First-principles data

Ge(100)(2×1) with two H atoms per dimer (one on each Ge), etch step (*Ge)2(*GeH)GeBr + HCl(g) → (*Ge)2GeBrCl + *GeH2 (HCl breaking the Ge-Ge dimer bond), 1.28 nm² cell / RPBE//r²SCAN+rVV10 (remark: not checked against measurements) / reactant adsorption energy (negative if bound) 0.01 eV / reaction energy from separated reactants to product 0.77 eV / reaction energy E_rxn of product formation at the best site located, referenced to infinitely separated reactants 0.39 eV
α-cristobalite SiO2(101) with 4.9 single silanols per nm², reaction O-Sn(OMe)3* + NH3 → O-Sn(NH2)(OMe)2* + MeOH (co-reactant's ligand exchange; following O-H* + Sn(OMe)4 → O-Sn(OMe)3* + MeOH; the grafted Sn is bonded to one O and one OH of the surface), 1.63 nm² cell / HSE06-D3(BJ)//r²SCAN+rVV10 with a ωB97M-V cluster correction (remark: not checked against measurements) / reactant adsorption energy (negative if bound) -1.11 eV / reaction energy after byproduct desorption, relative to the separated reactants 0.44 eV / reaction energy ΔE from non-interacting reactants to adsorbed products, desorption not included -0.45 eV / desorption energy of the gas-phase product 0.89 eV
silicon (110) passivated with hydrogen except at the sites involved, reaction Si(SiH3)4(g) → Si(SiH3)3* + SiH3* (dissociative adsorption) at two bonded surface atoms (bare Si and bare Si), 1.25 nm² cell / r²SCAN+rVV10 (remark: not checked against measurements) / reactant adsorption energy (negative if bound) -0.70 eV / reaction energy relative to the separated reactants -2.34 eV
β-Si3N4(0001) with 6.0 NH2 and 6.0 NH per nm², etch step (*N)2(*NH)SiF + HF(g) → (*N)2SiF2···*NH2 (HF adding across the Si-N back bond (to *NH); biaxially strained by +4%), 1.62 nm² cell / HSE06-D3(BJ)//r²SCAN+rVV10 with a ωB97M-V cluster correction (remark: not checked against measurements) / reactant adsorption energy (negative if bound) -0.78 eV